Calculated properties

With r2SCAN, we obtain for the 193Ir Mössbauer effect in tetragonal Zn₂Ir [I4/mmm] a quadrupole splitting (QS) at the Ir site of 0.52 mm/s, a principal EFG component Vzz at the Ir site of 3.36 ×10²¹ V/m² and an electric field gradient asymmetry η at the iridium nucleus of 0.00.
Calculations on fluorine on the oxygen site in monoclinic TaBiBa₂O₆ (8j, frac. coords. 0.03 0.27 0.31) with r²SCAN with HSE06 band edges (remark: The perfect crystal gains by a distortion that a defect or a carrier set off in another calculation, so it is probably unstable at 0 K, and these numbers are for the undistorted form) yield an Ec − ε(+/0) of 0.79 eV, an ε(0/-) − Ev of 2.90 eV and an Ec − ε(0/-) of 0.64 eV.
With r2SCAN, we obtain for monoclinic RuBiO₄ [Pc] a √⟨u²⟩ per Cartesian component for Bi at 298 K of 0.090 angstrom, a √⟨u²⟩ per Cartesian component for Ru at 298 K of 0.062 angstrom and a √⟨u²⟩ per Cartesian component for O at 298 K of 0.092 angstrom.
Calculations on rhombohedral LiO₈ [R-3m] with r²SCAN+rVV10 yield a principal EFG component Vzz at the Li site of -0.10 ×10²¹ V/m², a magnitude of CQ(Li) of 0.097 MHz and a highest-frequency Li NQR line of 0.048 MHz.
Calculations on tetragonal SnInCuSe₄ [I-4] with r²SCAN+rVV10 and r²SCAN yield a polaron mass for holes of 0.70 mₑ.
With r2SCAN, we obtain for the 193Ir Mössbauer effect in tetragonal IrRhLaGe₂ [P4/nmm] a quadrupole splitting (QS) at the Ir site of -0.61 mm/s, a principal EFG component Vzz at the Ir site of -3.98 ×10²¹ V/m² and an electric field gradient asymmetry η at the iridium nucleus of 0.00.
Calculations on the 197Au Mössbauer effect in tetragonal Al₄AuAg₃La₂ [P-4m2] with r2SCAN yield a quadrupole splitting (QS) at the Au site of -1.16 mm/s, a principal EFG component Vzz at the Au site of -10.9 ×10²¹ V/m² and an electric field gradient asymmetry η at the gold nucleus of 0.00.
With r²SCAN+rVV10, we obtain for tetragonal Bi₂Y₂La [P4/mbm] a Bi 6s PDOS per atom integrated over occupied states of 1.6, a centroid of the occupied Bi 6s PDOS (EF = 0) of -11.23 eV, a Bi 6p PDOS per atom integrated over occupied states of 3.7 and a centroid of the occupied Bi 6p PDOS (EF = 0) of -2.84 eV.